Computed values

tetragonal Ca2FeO3Br (space group P4/nmm) was studied in r²SCAN+rVV10 (remark: not the ground state), where its magnetic moment equals 0.7 Bohr magnetons per atom.
Within HSE12s, the orthorhombic W4Mo4Cr(1 0 0) surface (space group Fmmm) (8.8 Å thin film) (remark: doubtful) is found to have a DOS near E_F (about ±0.2 eV) of 0.690 states/eV per atom.